Calculated properties

| Compound | Symmetry | System | Theory | Remark | Result |
|---|---|---|---|---|---|
| elementary step CH₃OH* → CH₃O* + H* on CO-covered Rh(211) with 9.4 preadsorbed CO per nm² | - | surface cell area 1.07 nm² | harmonic transition-state theory on rev-vdW-DF2 | this method missed its lab check on clean surfaces' barriers; the layer rearranges into a higher form than its reference, and a lower one may exist | log10(k1/s⁻¹), forward step, T = 200 °C 4.8; log10(k1/s⁻¹), forward step, T = 300 °C 6.1; log10(k1/s⁻¹), forward step, T = 400 °C 7.1; log10 of the reverse rate constant in s⁻¹ at 300 °C, per site at unit coverages 7.7 |
| BP:Ge (F-43m, [Ge] = 2.7×10²¹ cm⁻³, 6.25% of the B sublattice) | - | without spin-orbit coupling, periodic arrangement of neutral dopant atoms, undoped bulk r2SCAN cell dimensions | DFT (r2SCAN) | not checked against measurements | penetration of the Fermi level into the rigid conduction band of the undoped host filled with as many electrons 0.468 eV; rigid-band density of states at the Fermi level of the undoped host at the same electron concentration 9.4e+21 per eV per cm³ |
| amorphous multicomponent oxide with In, Ga and Zn cations in a mole ratio of 2:1:2 | - | O atom (bonded to 1 Ga and 2 Zn; to 1 Ga and 3 Zn without the defect; 3.22 Å from the defect) at an O vacancy holding two H (charge +2; as one H on metal and a hydroxyl; the missing O was bonded to 1 In, 1 Ga and 1 Zn; nearest metals Ga at 1.7 Å, In at 2.3 Å, Zn at 2.4 Å, In at 3.3 Å and Zn at 3.4 Å) | DFT (r2SCAN) | not checked against measurements; a learned potential made the glass; without the cell's charged background, about 0.2 eV higher per unit of positive charge; with the core hole its sign may differ | initial-state ΔBE(O 1s) vs. the O mean in the defect-free film -0.16 eV; initial-state ΔBE(O 1s) vs. the same atom without the defect -0.68 eV |
| clean m-HfO₂(001) | - | C atom (bonded to 2 H and C, and to Hf of the surface) of intact adsorbed C2H4, surface coverage 0.95 nm⁻² | HSE06 ΔSCF on r2SCAN+rVV10 geometries | not checked against measurements; the surface is metastable, as it has a lower form; a bond of the surface opens | C 1s core-level shift (CLS) from the line of C with bonds to 2 H and to C in gas-phase C₂H₄ -2.07 eV |
| product complex of the gas-phase protolysis Ni(CH2CHCH2)Cp + HBr → Ni(CH2CHCH2)Br + CpH | - | 2S+1 = 1 | ωB97X-D3(BJ) | - | Ni-C bond length (bond that breaks during the reaction) 2.16 Å; MBO of the Ni–C bond that breaks in the reaction 0.80; H-Br bond length (bond that breaks during the reaction) 5.08 Å; MBO of the H–Br bond that breaks in the reaction 0.00; Ni–Br distance (bond formed in the reaction) 2.31 Å; Ni-Br Mayer bond order (bond formed by the reaction) 0.78 |
| 4H-SiC | - | complex of a vanadium substitutional on Si and a S substitutional on C, 4H polytype, charge +2, spin 1/2, on the quasi-cubic site of C and the quasi-cubic site of Si, about Cs symmetry, nucleus: Si with 4 C at 1.87 to 1.90 Å, 3.19 Å from the atom with the most spin, mean of 2 alike | r2SCAN on HSE06 geometries | the isotropic part lacks core polarization | isotropic hyperfine constant a(²⁹Si) -7.96 MHz; ²⁹Si dipolar hyperfine coupling T (A∥ = a_iso + 2T) -0.55 MHz |
| wurtzite BeO with Mg on 41.7% of the cation sites | - | stress-free, one quasi-random Be28Mg20O48 cell, uniform polarization reversal through the layered hexagonal structure | DFT (r2SCAN) | not checked against measurements | polarization switching barrier 163.4 meV per formula unit; ΔE(reversed − initial), same dopant site occupancy 3.5 meV per formula unit |
| α-cristobalite SiO₂(101) with 4.9 Q³ silanols/nm² | - | surface O atom (bonded to Si, and to Fe of the adsorbate; 0.3 Å below the adsorbate-free surface's top heavy atom) beside the adsorbed product of the step O-Fe(C5H5)* + H2O → O-Fe(OH)* + CpH (earlier: FeCp2 binds at O-H and loses Cp as CpH), surface coverage 0.61 nm⁻² | r2SCAN+rVV10 | the product may have lower forms | bond length d(O-Si) 1.59 Å; surface–adsorbate O–Fe bond length 1.83 Å |
| reaction Ru(C2H5)Cp(CO)2(g) + 5/2 HCHO(g) → Ru(s) + 7/2 C2H2(g) + 9/2 CO(g) + 4 H2(g) | - | - | ωB97M-V with measured sublimation enthalpies | this method missed its lab check | reaction enthalpy ΔH at T = 298 K 8.20 eV |
| NbAl3 | I4/mmm | dissolved Ti, rich limits set by the pure elements or spontaneous vacancies, ignoring other compounds | optB86b-vdW on r2SCAN geometries | the same calculation in r2SCAN missed its lab check; this route is in doubt | activation energy for Al-vacancy-mediated diffusion at equilibrium under Nb-rich conditions, referenced to the most stable site 2.64 eV; equilibrium Ea for Al-vacancy-assisted diffusion from the ground-state site, Al-rich 5.26 eV |
| Si₃H₈* → SiH₃SiH₂* + SiH₃* on I-precovered, Si-terminated Mo₃Si(110) (5.9 I/nm²) | - | surface cell area 1.35 nm² | RPBE//rev-vdW-DF2 | it may split as it lands; the layer rearranges into a higher form than its reference, and a lower one may exist; no saddle, and the path may rise further; the reactant is unbound in this method, so this means little | barrier along the proposed path, relative to the adsorbed reactant 2.79 eV |
| amorphous Ga-Zn oxide (Ga:Zn = 1:2) | - | Ga atom (bonded to 4 O; 3.90 Å from the defect) at interstitial H (charge -1; as a hydroxyl; nearest metals Zn at 2.3 Å, Zn at 2.4 Å, Zn at 2.6 Å, Zn at 2.7 Å and Ga at 3.0 Å) | DFT (r2SCAN) | not checked against measurements; a learned potential made the glass; metals trap two of the electrons, and in HSE06 such forms are almost never as stable as charge +1; includes a lasting rearrangement of the glass; without the cell's charged background, about 0.2 eV higher per unit of positive charge; with the core hole its sign may differ | initial-state ΔBE(Ga 1s) vs. the Ga mean in the defect-free film 0.18 eV; initial-state ΔBE(Ga 1s) vs. the same atom without the defect 0.14 eV |
| the aqueous oxidation of the In-N bond of In(OH)2(H2O)-NH2 (a cluster model of InN) by H2O2 | - | 3 further explicit waters, etchant at 1 mol/L, multistep oxidation | ωB97M-V/SMD//B3LYP-D4 | this method missed its lab check; includes the metal's uptake of water; the metal may hold too few waters | Eel(TS1) − Eel(separated reactants) for In–O bond formation with H transfer -41.6 kJ/mol |
| Ir | Fm-3m, #225 | cleavage fracture on a (111) plane decorated with Ge_Ir substitutional defects, 1 Ge per 4 primitive in-plane unit cells (planar density 3.91 × 10¹⁴ cm⁻²), electrically neutral cell, fracture plane between layers initially 2.22 Å apart | PBEsol on rescaled r2SCAN geometries | the same calculation in r2SCAN missed its lab check | change in relaxed work of separation per Ge atom (bulk-to-surface segregation energy, negative if embrittling) -1.12 eV; relative shift of the relaxed separation work from the pure-crystal value -13.2 % |
| BN | F-43m | vacancy of N, net spin 0 μB at charge +1 and 1 μB at charge 0 | HISS | such values missed their lab check | emission bandwidth at 0 K for electron capture by a center of charge +1 0.46 eV; 0 K emission peak width (FWHM) for capture of a VBM hole by the 0 charge state 0.80 eV |
| the reaction Si2H6* → SiH3SiH2* + H* on Ru/Si-terminated CsCl-type RuSi(110) precovered with 2.1 tmm per nm² | - | 0.97 nm² cell, tmm: trimethylenemethane | RPBE//rev-vdW-DF2 | not checked against measurements; an adsorbate has partly split; it may split as it lands; a bond is so stretched that an adsorbate may be little more than its pieces | ΔE of reaction with adsorbates at infinite separation -0.19 eV |